Computed values

crystal	symmetry	theory	result
SrAg2SiF8	P2/m, no. 10	r2SCAN meta-GGA	elastic stiffness C11 76.7 GPa; elastic stiffness C12 40.9 GPa; elastic stiffness C13 29.0 GPa; elastic stiffness C22 116 GPa; elastic stiffness C23 42.9 GPa; elastic stiffness C33 76.2 GPa
Ca3SeO6	R-3	r2SCAN meta-GGA	elastic stiffness C15 9.1 GPa
Sr2CdAsP	Cmc21, no. 36	r²SCAN+rVV10	elastic stiffness C11 107 GPa; elastic stiffness C12 30.8 GPa; elastic stiffness C13 29.6 GPa; elastic stiffness C22 80.9 GPa; elastic stiffness C23 31.2 GPa; elastic stiffness C33 67.2 GPa
Mg4Pd2In5	P2/m	r2SCAN meta-GGA	elastic stiffness C11 99.5 GPa; elastic stiffness C12 40.6 GPa; elastic stiffness C13 42.7 GPa; elastic stiffness C22 84.7 GPa; elastic stiffness C23 35.3 GPa; elastic stiffness C33 104 GPa
Zr5TiN6	C2/m, no. 12	r2SCAN meta-GGA	elastic stiffness C11 461 GPa; elastic stiffness C12 148 GPa; elastic stiffness C13 180 GPa; elastic stiffness C22 461 GPa; elastic stiffness C23 177 GPa; elastic stiffness C33 433 GPa
YCo2Al9	P6/mmm, no. 191	r2SCAN meta-GGA	elastic stiffness C11 170 GPa; elastic stiffness C12 84.9 GPa; elastic stiffness C13 57.1 GPa; elastic stiffness C33 168 GPa; elastic stiffness C44 71.5 GPa
Hf4GaSi3	Pmm2, no. 25	r2SCAN meta-GGA	elastic stiffness C44 72.8 GPa; elastic stiffness C55 86.4 GPa; elastic stiffness C66 159 GPa
ScIrO4	P21/c, no. 14	r2SCAN meta-GGA	elastic stiffness C11 298 GPa; elastic stiffness C12 155 GPa; elastic stiffness C13 107 GPa; elastic stiffness C22 341 GPa; elastic stiffness C23 120 GPa; elastic stiffness C33 346 GPa
Ba2Ru2Si2C	C2/m, no. 12	r2SCAN meta-GGA	elastic stiffness C44 32.2 GPa; elastic stiffness C55 31.4 GPa; elastic stiffness C66 38.0 GPa; elastic stiffness C15 -2.1 GPa; elastic stiffness C25 9.4 GPa; elastic stiffness C35 -10.0 GPa
SnF4	Cmmm, no. 65	r²SCAN+rVV10	elastic stiffness C11 40.0 GPa; elastic stiffness C12 12.7 GPa; elastic stiffness C13 27.3 GPa; elastic stiffness C22 45.1 GPa; elastic stiffness C23 39.2 GPa; elastic stiffness C33 240 GPa
La2Ir3AgGe4	P-4m2, no. 115	r2SCAN meta-GGA	elastic stiffness C11 204 GPa; elastic stiffness C12 92.9 GPa; elastic stiffness C13 117 GPa; elastic stiffness C33 209 GPa; elastic stiffness C44 55.3 GPa; elastic stiffness C66 13.2 GPa
Cu3Au-type Ni3In	-	r2SCAN meta-GGA	elastic stiffness C11 232 GPa; elastic stiffness C12 143 GPa; elastic stiffness C44 111 GPa
SrZnGaGe2	I-4m2, no. 119	r2SCAN meta-GGA	elastic stiffness C11 83.0 GPa; elastic stiffness C12 50.7 GPa; elastic stiffness C13 43.2 GPa; elastic stiffness C33 85.3 GPa; elastic stiffness C44 36.8 GPa; elastic stiffness C66 22.3 GPa
CuInSn	F-43m, no. 216	r2SCAN meta-GGA	elastic stiffness C11 112 GPa; elastic stiffness C12 52.7 GPa; elastic stiffness C44 25.3 GPa
LaAsTe	Pnma, no. 62	r²SCAN+rVV10	elastic stiffness C11 105 GPa; elastic stiffness C12 47.7 GPa; elastic stiffness C13 41.7 GPa; elastic stiffness C22 116 GPa; elastic stiffness C23 34.4 GPa; elastic stiffness C33 106 GPa
Heusler ErPd2Sn	-	r2SCAN meta-GGA	elastic stiffness C11 155 GPa; elastic stiffness C12 109 GPa; elastic stiffness C44 33.5 GPa
MnTiO4	P21/c	r²SCAN+U	elastic stiffness C46 -42.4 GPa
scheelite-type HfGeO4	-	r2SCAN meta-GGA	elastic stiffness C16 24.7 GPa
FeIrO5	P-1, no. 2	r²SCAN+U	elastic stiffness C45 -2.5 GPa; elastic stiffness C46 0.5 GPa; elastic stiffness C56 -28.6 GPa
Zn4Ga5Al	P-1, no. 2	r2SCAN meta-GGA	elastic stiffness C44 19.5 GPa; elastic stiffness C55 28.9 GPa; elastic stiffness C66 27.3 GPa; elastic stiffness C14 -0.8 GPa; elastic stiffness C15 13.0 GPa; elastic stiffness C16 -1.5 GPa
MgFeCo2C	C2/m, no. 12	r2SCAN meta-GGA	elastic stiffness C11 258 GPa; elastic stiffness C12 106 GPa; elastic stiffness C13 48.8 GPa; elastic stiffness C22 266 GPa; elastic stiffness C23 63.6 GPa; elastic stiffness C33 307 GPa
NaGe6As6	C2/m, no. 12	r2SCAN meta-GGA	elastic stiffness C11 56.8 GPa; elastic stiffness C12 29.1 GPa; elastic stiffness C13 14.7 GPa; elastic stiffness C22 71.7 GPa; elastic stiffness C23 12.1 GPa; elastic stiffness C33 33.4 GPa
GeVO(PO4)	P-1, no. 2	r²SCAN+U	elastic stiffness C24 15.8 GPa; elastic stiffness C25 1.8 GPa; elastic stiffness C26 -13.8 GPa; elastic stiffness C34 22.0 GPa; elastic stiffness C35 1.4 GPa; elastic stiffness C36 9.3 GPa
SrCaSn	Pnma, no. 62	r2SCAN meta-GGA	elastic stiffness C11 53.1 GPa; elastic stiffness C12 18.4 GPa; elastic stiffness C13 15.2 GPa; elastic stiffness C22 62.8 GPa; elastic stiffness C23 26.9 GPa; elastic stiffness C33 55.9 GPa